DFT results

transition-state theory on r2SCAN+rVV10 predicts that the reaction O-H* + Si2Cl6 → O-Si(SiCl3)Cl2* + HCl at a full inhibitor layer of (dimethylamino)trimethylsilane (bound by SiMe3(NMe2) + H* → SiC3H9* + C2H7N; 0.7 per nm²) on methylated a-SiO2 slab modeling SiOCH, bearing 2.8 Si-CH3 groups and 1.4 OH groups per nm² (supercell area 1.45 nm², p_gas = 10 Pa) (remark: not checked against measurements; one patch of a glass that a learned potential made; the slab may have a lower form; with estimated vibrations) has a log10[k_des(product) (s⁻¹)] at 400 °C of 12.6 and a decadic logarithm of the reaction probability per incident molecule at 400 °C of -12.5. transition-state theory on r2SCAN+rVV10 predicts that the reaction O-H* + Hf(NMe2)4 → O-Hf(NMe2)3* + HNMe2 (Hf(NMe2)4 = tetrakis(dimethylamido)hafnium) at a full inhibitor layer of iodoethane (bound by EtI → C2H5* + I*; 1.7 per nm²), less one molecule per cell, on a-HfO2 with an OH site density of 6.7 sites/nm² (supercell area 1.19 nm², p_gas = 10 Pa) (remark: not checked against measurements; one patch of a glass that a learned potential made; other bonds change too; with estimated vibrations) has a log10[k_des(product) (s⁻¹)] at 250 °C of 12.7 and a decadic logarithm of the reaction probability per incident molecule at 250 °C of -0.2. transition-state theory on HSE06-D3(BJ)//r2SCAN+rVV10 predicts that the reaction Ge-H* + SiH3Cl → Ge-Cl* + SiH4 on Ge(100)-(2×1):H with one H per dimer atom (supercell area 1.28 nm², p_gas = 10 Pa) (remark: not checked against measurements) has a log10[k_des(product) (s⁻¹)] at 250 °C of 12.7. transition-state theory on HSE06-D3(BJ)//r2SCAN+rVV10 predicts that the reaction N-H* + SiH3(nBu) → N-SiH2(nBu)* + H2 (SiH3(nBu) = butylsilane) on amorphous Si3N4 with 4.3 NH2 and 4.3 NH per nm² (1.16 nm² cell, gas at 10 Pa) (remark: not checked against measurements; its edge-sharing tetrahedra may be unusually reactive; one patch of a glass that a learned potential made; the slab has a lower form) has a log10[k_des(product) (s⁻¹)] at 250 °C of 12.8.